Simulation summary

* β-BaV2P4O14, sulfur replacing oxygen (site 5 of 7), 1 out of 28: DFT (PBEsol) substitution energy E_sub 3.28 eV
* Nb3B2 [P4/mbm], sulfur replacing boron, 1 out of 12: PET-OMat-S (machine-learned potential) substitution energy E_sub 0.58 eV
* 211 MAX phase Ti2AlC, sulfur replacing carbon, 1 out of 8: vdW-DF2 (remark: doubtful: it includes the strain energy of another functional's geometry) substitution energy E_sub 0.30 eV
* Ti2GaC MAX phase, scandium replacing titanium, 1 out of 16: DFT (PBEsol) substitution energy E_sub 0.66 eV
* Mg3Nb6O11 [P-3m1], scandium replacing magnesium (4-fold site), 1 out of 6: HSE06 hybrid DFT (remark: doubtful: it includes the strain energy of another functional's geometry) substitution energy E_sub -0.74 eV
* Rh10GeAs4 [C2/m], Co substituting for Rh (site 4 of 5), 1 in 30: r2SCAN meta-GGA substitution energy E_sub 1.16 eV
* SrMg2SnSi [I4mm], germanium replacing tin, 1 out of 5: HSE06 hybrid DFT substitution energy E_sub -0.07 eV
* PtAu [R-3m], nickel replacing platinum, 1 out of 16: r2SCAN meta-GGA substitution energy E_sub 0.33 eV